DFT results

Pt$_{2}$ZrGa (Fm-3m); r2SCAN; unscreened Drude ħω_p: 5.89 eV; energy of the lowest plasmon mode: 14.43 eV; −ε$_{1}$/ε$_{2}$ at 633 nm: 0.09; fraction of incident sunlight absorbed by an opaque specimen: 39 %; luminous transmittance of a 10 nm thick film: 41 %; ⟨ε$_{2}$^inter⟩ (800–2500 nm): 36
Mg$_{2}$TiPd$_{8}$ (C2/m); r2SCAN; unscreened Drude ħω_p: 3.12 eV; smallest eigenvalue of the unscreened plasma frequency tensor: 2.54 eV; −ε$_{1}$/ε$_{2}$ at 633 nm: 0.24; fraction of incident sunlight absorbed by an opaque specimen: 35 %; luminous transmittance of a 10 nm thick film: 15 %; width of the hyperbolic region: 0.00 eV
Zr5Si4 (P63/mcm); r2SCAN; unscreened Drude ħω_p: 3.15 eV; smallest eigenvalue of the unscreened plasma frequency tensor: 2.30 eV; energy of the lowest plasmon mode: 17.69 eV; fraction of incident sunlight absorbed by an opaque specimen: 47 %; luminous transmittance of a 10 nm thick film: 22 %; width of the hyperbolic region: 0.00 eV
Sc$_{2}$RhPtAl$_{4}$ (Amm2); r2SCAN; unscreened Drude ħω_p: 4.18 eV; smallest eigenvalue of the unscreened plasma frequency tensor: 3.57 eV; energy of the lowest plasmon mode: 16.20 eV; −ε$_{1}$/ε$_{2}$ at 633 nm: 0.17; fraction of incident sunlight absorbed by an opaque specimen: 42 %; luminous transmittance of a 10 nm thick film: 29 %
BaMgAg$_{2}$In$_{2}$ (P-3m1); r2SCAN; unscreened Drude ħω_p: 4.75 eV; smallest eigenvalue of the unscreened plasma frequency tensor: 1.95 eV; energy of the lowest plasmon mode: 8.79 eV; −ε$_{1}$/ε$_{2}$ at 633 nm: 0.31; fraction of incident sunlight absorbed by an opaque specimen: 39 %; luminous transmittance of a 10 nm thick film: 28 %
Cu$_{2}$AgZn$_{6}$ (C2/m); r2SCAN; unscreened Drude ħω_p: 7.49 eV; smallest eigenvalue of the unscreened plasma frequency tensor: 7.23 eV; energy of the lowest plasmon mode: 12.21 eV; −ε$_{1}$/ε$_{2}$ at 633 nm: 0.38; fraction of incident sunlight absorbed by an opaque specimen: 25 %; luminous transmittance of a 10 nm thick film: 16 %
Sr3Al2ZrO9 (P-3m1); r2SCAN; unscreened Drude ħω_p: 1.90 eV; smallest eigenvalue of the unscreened plasma frequency tensor: 1.61 eV; energy of the lowest plasmon mode: 1.42 eV; width of the transparent window on the high-energy side of the plasmon: 4.45 eV; fraction of incident sunlight absorbed by an opaque specimen: 71 %; luminous transmittance of a 10 nm thick film: 95 %
YScPdAu (F-43m); r2SCAN; unscreened Drude ħω_p: 6.02 eV; energy of the lowest plasmon mode: 11.97 eV; −ε$_{1}$/ε$_{2}$ at 633 nm: 0.69; fraction of incident sunlight absorbed by an opaque specimen: 39 %; luminous transmittance of a 10 nm thick film: 55 %; ⟨ε$_{2}$^inter⟩ (800–2500 nm): 11
cubic Laves phase terbium dialuminide; r2SCAN; unscreened Drude ħω_p: 3.62 eV; energy of the lowest plasmon mode: 14.66 eV; fraction of incident sunlight absorbed by an opaque specimen: 41 %; luminous transmittance of a 10 nm thick film: 15 %; ⟨ε$_{2}$^inter⟩ (800–2500 nm): 33
Ca$_{2}$Ni$_{2}$Sn (C2/c); r2SCAN; unscreened Drude ħω_p: 3.05 eV; smallest eigenvalue of the unscreened plasma frequency tensor: 2.30 eV; energy of the lowest plasmon mode: 12.27 eV; −ε$_{1}$/ε$_{2}$ at 633 nm: 0.24; fraction of incident sunlight absorbed by an opaque specimen: 43 %; luminous transmittance of a 10 nm thick film: 33 %
Sr$_{3}$LaMg$_{4}$ (P4/mmm); r2SCAN; unscreened Drude ħω_p: 3.15 eV; smallest eigenvalue of the unscreened plasma frequency tensor: 2.35 eV; energy of the lowest plasmon mode: 9.53 eV; −ε$_{1}$/ε$_{2}$ at 633 nm: 0.40; fraction of incident sunlight absorbed by an opaque specimen: 38 %; luminous transmittance of a 10 nm thick film: 37 %
Ba$_{3}$Ag$_{9}$In$_{2}$ (Immm); r2SCAN; unscreened Drude ħω_p: 3.43 eV; smallest eigenvalue of the unscreened plasma frequency tensor: 3.21 eV; energy of the lowest plasmon mode: 7.61 eV; −ε$_{1}$/ε$_{2}$ at 633 nm: 0.74; fraction of incident sunlight absorbed by an opaque specimen: 32 %; luminous transmittance of a 10 nm thick film: 33 %